compound; space group; case; method; remark; result
tetragonal Cs2HgF5; P4/mmm; -; r²SCAN+SOC; -; calculated band gap 0.0 eV
cubic perovskite BaMoO3; -; [111] axis strained by -3%, remaining dimensions unchanged; LAK; -; "density of states within about 0.2 eV of the Fermi level 0.399 states/eV per atom; energy relative to the unstrained cell 12.50 meV/atom; uniaxial stress, positive in tension -9.706 GPa"
monoclinic Cd5ZnSeS3Te2; Cm; -; HSE06 hybrid DFT; without LO-TO splitting; highest zone-center phonon 288 cm-1
cubic NiIr7; Fm-3m; -; SevenNet-0 (machine-learned potential); without LO-TO splitting; highest zone-center phonon 155 cm-1
rhombohedral Ba2PdLi; R3m; -; r2SCAN meta-GGA; -; calculated band gap 0.0 eV
LuSb2O4Cl; P4/mmm; +2.4% biaxial strain in the (100) plane; MS0; -; "energy relative to the unstrained cell 4.858 meV/atom; mean in-plane stress, positive in tension 2.360 GPa"
monoclinic K3Cu2AgC6; C2/m; -; PET-MAD-S 1.6+D3(BJ) (machine-learned potential); -; formation energy 0.3 eV/atom
tetragonal Al3Au4Zn; P4/mmm; -; GAM; -; volume 17 Å³/atom